We ran optB88-vdW//r2SCAN+rVV10 on trimethylaluminium adsorbed on a full inhibitor layer of (dimethylamino)trimethylsilane (bound by SiMe3(NMe2) + H* → SiC3H9* + C2H7N; 2.8 per nm²), less one molecule per cell, on amorphous SiO2 with 4.1 OH per nm² (1.45 nm² cell) (remark: not checked against measurements; one patch of a glass that a learned potential made; the slab has a lower form) and found that its ΔE_ads for the molecularly adsorbed state (negative = stable) is -0.99 eV.